Ca2TaWO6 [P21/c]; r2SCAN+U; dNN(Ta–O) 1.98 angstrom; dNN(W–O) 2.11 angstrom; dNN(Ca–O) 2.32 angstrom
Sr2NiPt4Sn3 [P-4m2]; r²SCAN; dNN(Ni–Pt) 2.63 angstrom; dNN(Pt–Sn) 2.63 angstrom; dNN(Sr–Pt) 3.45 angstrom
CsNaZn3O4 [Cm]; r²SCAN; dNN(Zn–O) 1.92 angstrom; dNN(Na–O) 2.19 angstrom; dNN(Cs–O) 2.96 angstrom
CdNpMoO6 [P42nm]; r2SCAN+U; dNN(Mo–O) 1.99 angstrom; dNN(Np–O) 2.05 angstrom; dNN(Cd–O) 2.21 angstrom
K3PmDy2O6 [C2/m]; r²SCAN; dNN(Dy–O) 2.31 angstrom; dNN(Pm–O) 2.38 angstrom; dNN(K–O) 2.75 angstrom
Tl3InV2F9 [C2/m]; r2SCAN+U; dNN(V–F) 1.95 angstrom; dNN(In–F) 2.55 angstrom; dNN(Tl–F) 2.89 angstrom
Co2Ni5Pt5 [C2/m]; r²SCAN; closest Co–Co contact distance 2.52 angstrom; dNN(Co–Ni) 2.54 angstrom; dNN(Co–Pt) 2.54 angstrom; dNN(Ni–Pt) 2.56 angstrom; closest Ni–Ni contact distance 2.60 angstrom
Ca5Y [Cm]; r²SCAN; closest Ca–Ca contact distance 3.78 angstrom; dNN(Ca–Y) 3.82 angstrom